| crystal | space group | case | method | formation energy [eV] |
|---|---|---|---|---|
| In<sub>3</sub>Ga<sub>2</sub>P<sub>2</sub>Sb<sub>3</sub> | #8 | neutral point defect Sb<sub>In</sub> (next to 4 Sb), 30-atom cell, from the pure elements | DFT (r2SCAN) | 1.59 |